Simulation summary

amorphous InGaZnO4 with a low mass density of 5.24 g cm⁻³, O atom (neighbours Zn at 1.93 Å (which has 3 O), In at 2.11 Å (5 O), In at 2.14 Å (5 O); 3.42 Å from the defect) at an O vacancy (charge +2; the missing O was bonded to 2 Ga and 1 Zn; nearest metals Ga at 2.2 Å, Zn at 2.3 Å, Ga at 2.6 Å, Zn at 3.0 Å and Ga at 3.3 Å) | r²SCAN ΔSCF (remark: not checked against measurements; a learned potential made the glass; the structure isn't a minimum in HSE06; includes a lasting rearrangement of the glass; without the cell's charged background, about 0.2 eV higher per unit of positive charge) | O 1s binding energy relative to the average for oxygen in the defect-free film -1.04 eV
hydroxylated wurtzite ZnO(0001), with 5.6 bridging OH per nm², O atom (in CH3O3S; bonded to S, and to Zn of the surface; accepting an H bond from O; one of 3 alike) of the adsorbed product of the step OH* + MeSO3H → O3SMe* + H2O, coverage 0.92 per nm² | r²SCAN ΔSCF on r²SCAN+rVV10 geometries (remark: not checked against measurements; the slab has an unscreened polarization field; the product may have lower forms) | O 1s BE shift (ref. S-bonded O in MeSO3H gas) -2.26 eV | initial-state part of the O 1s shift (relative to O bonded to S in gaseous MeSO3H) -0.52 eV | final-state (screening) part of the O 1s shift (relative to O bonded to S in gaseous MeSO3H) -1.74 eV
β-Si3N4(0001) with 6.0 NH2 and 6.0 NH per nm², O atom (in C9H21O3Ti; bonded to C and Ti; one of 3 alike) of the adsorbed product of the step N-H* + Ti(OiPr)4 → N-Ti(OiPr)3* + iPrOH, coverage 0.67 per nm² | PBEsol ΔSCF on r²SCAN+rVV10 geometries (remark: not checked against measurements; the product may have lower forms) | core-level O 1s binding-energy shift (relative to O bonded to C and Ti in gaseous Ti(OiPr)4) -1.13 eV
glassy In2O3, O atom (of a hydroxyl; neighbours In at 2.18 Å (which has 6 O), In at 2.18 Å (5 O), In at 2.57 Å (6 O); H at 0.970 Å; 0.97 Å from the defect) at interstitial H (charge +1; as a hydroxyl; nearest metals In at 2.6 Å, In at 2.6 Å, In at 2.8 Å, In at 2.8 Å and In at 3.5 Å) | r²SCAN ΔSCF (remark: a learned potential made the glass; without the cell's charged background, about 0.2 eV higher per unit of positive charge) | O 1s binding energy relative to the average for oxygen in the defect-free film 2.35 eV